Calculated properties

CaAg2 (space group P6/mmm) | r2SCAN | optical reflectivity at a wavelength of 589 nm 62.91 % | refractive index at 589 nm 1.705 | extinction coefficient κ (λ = 589 nm) 3.327 | refractive index at 193 nm 1.173 | extinction coefficient κ (λ = 193 nm) 1.435
trigonal MoS2SeTeTi (space group P3m1), superlattice, 2/2 stacking | mBEEF | electronic DOS in a window of about ±0.4 eV centered on the Fermi energy 0.350 states/eV per atom
VCr2 (space group Fd-3m) | LDA | electronic DOS in a window of about ±0.4 eV centered on the Fermi energy 1.229 states/eV per atom
tetragonal BCrMo (space group P4/nbm), superlattice, 2/2 stacking | HSE06 | ΔEf 0.04 eV/atom